[PBEsol] BaCaPt₂O₆ [Amm2] (remark: doubtful): average electronic part of the relative permittivity = 8.119, orientationally averaged refractive index in the long-wavelength limit = 2.849
[AK13] CaO₃ [Aea2], (001) biaxial strain, ε_∥ = +1.5%, ε_⊥ = 0: average electronic part of the relative permittivity = 2.704, orientationally averaged refractive index in the long-wavelength limit = 1.645
[PBEsol] CdZn₂S₂Se [C222] (remark: doubtful): average electronic part of the relative permittivity = 8.679, orientationally averaged refractive index in the long-wavelength limit = 2.946
[PBEsol] Tl₂AlH₅ [P4/mmm] (remark: doubtful): average electronic part of the relative permittivity = 6.930, orientationally averaged refractive index in the long-wavelength limit = 2.632
[PBEsol] Mg₂Cd₃SSe₄ [R3m], under biaxial strain of +0.75% in the (0001) plane (remark: doubtful): average electronic part of the relative permittivity = 6.251, orientationally averaged refractive index in the long-wavelength limit = 2.500
[r2SCAN+D3(BJ)] LaHfNO₂ [I2₁2₁2₁]: average electronic part of the relative permittivity = 5.821, orientationally averaged refractive index in the long-wavelength limit = 2.413
[PBEsol] AgLiAl₂Se₄ [I4̄]: average electronic part of the relative permittivity = 6.126, orientationally averaged refractive index in the long-wavelength limit = 2.475, optical anisotropy Δn (n_e − n_o) = -0.016
[PBEsol+D3(BJ)] SrCdSn₂O₆ [R3]: average electronic part of the relative permittivity = 4.388, orientationally averaged refractive index in the long-wavelength limit = 2.095, optical anisotropy Δn (n_e − n_o) = -0.053
[r2SCAN] Ba2BiInS5 [Cmc21]: average electronic part of the relative permittivity = 6.140, orientationally averaged refractive index in the long-wavelength limit = 2.478
[PBEsol] BeZn₃SeTe₃ [Amm2] (remark: doubtful): average electronic part of the relative permittivity = 8.303, isotropic average of the lattice thermal conductivity tensor at room temperature = 13.62 W/m-K, isotopically pure lattice thermal conductivity κ_pure at room temperature, averaged over x, y and z = 14.31 W/m-K, orientationally averaged refractive index in the long-wavelength limit = 2.881
[AK13] SrCa₃Te₂S₂ [Cmmm], (001) biaxial strain, ε_∥ = +1.5%, ε_⊥ = 0: average electronic part of the relative permittivity = 4.551, orientationally averaged refractive index in the long-wavelength limit = 2.133
[PBEsol] SnPbTi2O6 [I4mm]: average electronic part of the relative permittivity = 6.925, lattice thermal conductivity parallel to c (300 K) = 2.084 W/m-K, orientationally averaged refractive index in the long-wavelength limit = 2.632
[PBEsol] BaSrHf₃S₈ [Cm]: average electronic part of the relative permittivity = 6.574, orientationally averaged refractive index in the long-wavelength limit = 2.564
[PBEsol] BeZnS₂ [Pmn2₁]: average electronic part of the relative permittivity = 5.766, orientationally averaged refractive index in the long-wavelength limit = 2.401
[SOGGA] Li₂TlGaSe₄ [I4̄] (remark: doubtful): average electronic part of the relative permittivity = 7.072, orientationally averaged refractive index in the long-wavelength limit = 2.659
[PBEsol] CaZrGeO₅ [C2/c]: average electronic part of the relative permittivity = 3.948, orientationally averaged refractive index in the long-wavelength limit = 1.987
[PBEsol] SrCuInS3 [Cmcm] (remark: doubtful): average electronic part of the relative permittivity = 8.730, orientationally averaged refractive index in the long-wavelength limit = 2.955
[r2SCAN] CsMgAgSe₂ [Cmme], constrained to the CsMgAgS₂ lattice: average electronic part of the relative permittivity = 4.825, orientationally averaged refractive index in the long-wavelength limit = 2.197
[r2SCAN+D3(BJ)-ATM] β-Ga₂O₃, under biaxial strain of -1.5% in the (010) plane: average electronic part of the relative permittivity = 3.747, orientationally averaged refractive index in the long-wavelength limit = 1.936 [measured: unstrained Ga2O3 (C2/m): refractive index 1.93; unstrained Ga2O3 (β, C2/m): electronic permittivity 3.57]
[PBEsol] Ag₄ICl₃ [Pm3̄m]: average electronic part of the relative permittivity = 6.024, orientationally averaged refractive index in the long-wavelength limit = 2.454, optical anisotropy Δn (n_e − n_o) = 0.000
[PBEsol] Ti₂PtNiGe₂ [R3m], under uniaxial strain of -2% in the [0001] direction (remark: doubtful): average electronic part of the relative permittivity = 20.79, orientationally averaged refractive index in the long-wavelength limit = 4.559
[r2SCAN] RbAsCl₄ [C2]: average electronic part of the relative permittivity = 2.794, orientationally averaged refractive index in the long-wavelength limit = 1.672
[r2SCAN+D3(BJ)] Ba₂Sc₂Ag₂S₄TeSe [Amm2] (remark: doubtful): average electronic part of the relative permittivity = 7.054, orientationally averaged refractive index in the long-wavelength limit = 2.656
[PBEsol] HgZn₃Se₄ [P4̄3m] (remark: doubtful: two programs disagree under PBEsol): average electronic part of the relative permittivity = 9.050, orientationally averaged refractive index in the long-wavelength limit = 3.008